DFT results

A neutral yttrium-on-gold antisite (next to 4 Al, 5 Au and 1 Y) in triclinic YAu₈Al₄ (space group P1̄) (simulation box of 26 atoms) was studied in PBEsol, where its mean density of states in a window of roughly ±0.4 eV centred on EF equals 0.321 states/eV per atom. An antimony-on-cobalt substitution in cubic Co₂FeAl (space group Fm3̄m) (sublattice concentration 1/16) was studied in r2SCAN, where its mean density of states in a window of roughly ±0.4 eV centred on EF equals 0.251 states/eV per atom, its spin polarization near EF equals 26.50 %, its net magnetic moment of the simulation cell (spin only) equals 42 Bohr magnetons and its max. atomic spin moment ms equals 2.984 Bohr magnetons. A15 Ti₃Au was studied in SCAN+rVV10, where its mean density of states in a window of roughly ±0.4 eV centred on EF equals 0.947 states/eV per atom. Within r²SCAN+rVV10, trigonal Mg₂Ge (space group P31m) is found to have a mean density of states in a window of roughly ±0.4 eV centred on EF of 0.194 states/eV per atom. Within PBEsol, tetragonal CrTi₂ZrN₄ (space group I4/mmm) is found to have a mean density of states in a window of roughly ±0.4 eV centred on EF of 0.467 states/eV per atom, a spin polarization near EF of 13.36 % and a max. atomic spin moment ms of 2.032 Bohr magnetons. A neutral lead-on-zirconium antisite (8-fold site) in hexagonal Zr₅Pb₃Sb (space group P6₃/mcm) (simulation box of 36 atoms) was studied in HISS, where its mean density of states in a window of roughly ±0.4 eV centred on EF equals 0.421 states/eV per atom. A neutral missing aluminum atom (14-fold site) in rhombohedral Ru₂CoAgAl₄ (space group R3̄m) (simulation box of 32 atoms) was studied in HSE06, where its mean density of states in a window of roughly ±0.4 eV centred on EF equals 0.174 states/eV per atom. Within r²SCAN+SOC, trigonal Zr₆RuTe₂ (space group P31m) is found to have a mean density of states in a window of roughly ±0.4 eV centred on EF of 0.734 states/eV per atom. Hf4Zr2TiN7 (space group R3m) was studied in LDA, where its mean density of states in a window of roughly ±0.4 eV centred on EF equals 0.338 states/eV per atom. trigonal Hf₆CO₂ (space group P3̄1m) was studied in LAK, where its mean density of states in a window of roughly ±0.4 eV centred on EF equals 0.599 states/eV per atom. Within LDA, orthorhombic Sr₂Ir₄SnSb₃ (space group C222) is found to have a mean density of states in a window of roughly ±0.4 eV centred on EF of 0.563 states/eV per atom. orthorhombic MnPt₂Ni₅ (space group Pmmm) was studied in r2SCAN, where its mean density of states in a window of roughly ±0.4 eV centred on EF equals 0.885 states/eV per atom, its spin polarization near EF equals -59.99 % and its max. atomic spin moment ms equals 3.848 Bohr magnetons. A germanium-on-gallium substitution in rock-salt GaTe (space group Fm3̄m) (sublattice concentration 1/27) was studied in HSE06 (remark: doubtful), where its mean density of states in a window of roughly ±0.4 eV centred on EF equals 0.430 states/eV per atom. Within r2SCAN, Bi substituting for Au in δ-AuSn (space group P63/mmc) (1 in 16) is found to have a mean density of states in a window of roughly ±0.4 eV centred on EF of 0.374 states/eV per atom. A lead-on-indium substitution (site 3 of 3) in orthorhombic Ca₂In₈Sn (space group Cmmm) (sublattice concentration 1/24) was studied in PBEsol, where its mean density of states in a window of roughly ±0.4 eV centred on EF equals 0.495 states/eV per atom. Within PBEsol, monoclinic Mn₂HfZr₂S₈ (space group C2/m) is found to have a mean density of states in a window of roughly ±0.4 eV centred on EF of 0.251 states/eV per atom, a spin polarization near EF of 5.52 %, a max. atomic spin moment ms of 3.931 Bohr magnetons and a ΔH_mix relative to Mn₂Zr₃S₈ (C2/m) and Mn₂Hf₃S₈ (C2/m) of -1.131 meV atom⁻¹.